compound, case, method, remark, result
otherwise Cl-covered Ge(001)-2×1, "reaction AsH2C(CH3)3(g) → AsHC(CH3)3* + H* (dissociative adsorption) at the two atoms of one dimer (bare Ge and bare Ge), 2.56 nm² cell", HSE06-D3(BJ)//r2SCAN+rVV10 with a ωB97M-V cluster correction, r2SCAN+rVV10 missed its lab check on barriers, transition-state energy relative to the adsorbed state 1.42 eV; transition-state energy relative to the separated reactants -0.56 eV; activation energy of the reverse reaction 1.44 eV
alpha-cristobalite SiO2 (101) surface bearing 4.9 F per square nanometre, "ligand transfer F* + AlF(CH3)2 → CH3* + AlF2(CH3), which hands CH3 to a top Si atom (originally bonded to 3 O and 1 F), in-plane supercell area: 1.63 nm2", ωB97M-V//r2SCAN+rVV10 with a CCSD(T) cluster correction, r2SCAN+rVV10 missed its lab check on barriers; a higher saddle may lie on the way, "ΔE‡ relative to the adsorbed state 0.97 eV; transition-state energy relative to the separated reactants 0.40 eV; activation energy of the reverse reaction, measured from an intermediate 1.72 eV; overall activation barrier including product desorption (maximum energy increase from any state to a subsequent one) 0.97 eV"